Computed values

When SnBr₂ (C2/m) (under 6 GPa) is calculated with r²SCAN+rVV10 (remark: without LO-TO splitting), the maximum zone-center phonon frequency (no LO-TO splitting) is 180 cm-1. When BaAsO₃ (Fm3̄m) is calculated with DFT (PBEsol) (remark: without LO-TO splitting), the maximum zone-center phonon frequency (no LO-TO splitting) is 555 cm-1. When Ag₂SiS₃ (Cmc2₁) is calculated with DFT (PBEsol) (remark: without LO-TO splitting), the maximum zone-center phonon frequency (no LO-TO splitting) is 557 cm-1. We ran r2SCAN meta-GGA on ordered Al₂Sb₀.₅As₀.₅Bi (I4̄) (lattice fixed to that of Ga₄SbAsBi₂) (remark: without LO-TO splitting) and found that its maximum zone-center phonon frequency (no LO-TO splitting) is 347 cm-1. When tetragonal Fe₂B (under 8 GPa) is calculated with DFT (PBEsol) (remark: without LO-TO splitting), the maximum zone-center phonon frequency (no LO-TO splitting) is 611 cm-1. We ran SevenNet-l3i5 (machine-learned potential) on IrRhZnAl (F4̄3m) (biaxially strained by -1.6% in the (110) plane) (remark: without LO-TO splitting) and found that its maximum zone-center phonon frequency (no LO-TO splitting) is 297 cm-1. When Ru₃Cu₂Al₅ (P2/m) is calculated with DFT (PBEsol) (remark: without LO-TO splitting), the maximum zone-center phonon frequency (no LO-TO splitting) is 413 cm-1. We ran DFT (PBEsol) on La₂AgIn₃ (P3m1) (under 3 GPa) (remark: without LO-TO splitting) and found that its maximum zone-center phonon frequency (no LO-TO splitting) is 168 cm-1. We ran r2SCAN meta-GGA on CsBrF₂ (Pnnm) (under 6 GPa) (remark: without LO-TO splitting) and found that its maximum zone-center phonon frequency (no LO-TO splitting) is 454 cm-1. When Pb₆S₅Te (C2/m) is calculated with r2SCAN meta-GGA (remark: without LO-TO splitting), the maximum zone-center phonon frequency (no LO-TO splitting) is 212 cm-1. We ran DFT (PBEsol) on Ba3Lu4O9 (R32) (+3.6% shear strain between [11-20] and [1-100]) (remark: without LO-TO splitting) and found that its maximum zone-center phonon frequency (no LO-TO splitting) is 678 cm-1. When LaLiSTe (R-3m) (+1.5% biaxial strain in the (10-10) plane) is calculated with BEEF-vdW (remark: without LO-TO splitting), the maximum zone-center phonon frequency (no LO-TO splitting) is 377 cm-1.